{"compound": "adsorbate-free Ru (0001) facet", "system": "Ru atom (in C8H10ORu; bonded to 7 C, and to 3 Ru of the surface) of reacted RuCpEt(CO)2 (split into C8H10ORu (on Ru) and CO (on Ru)), adsorption density 0.99 nm⁻²", "method": "RPBE ΔSCF on r²SCAN+rVV10 geometries", "remark": "its lab check passed, but had no case like this; other products may be lower; less sure for a transition metal in a compound", "binding energy E_b of the ruthenium 3d5/2 level with respect to the Fermi energy after calibration to one experimental line [eV]": 280.31, "binding energy offset of the ruthenium 3d5/2 photoemission peak from the substrate's own peak [eV]": 0.32}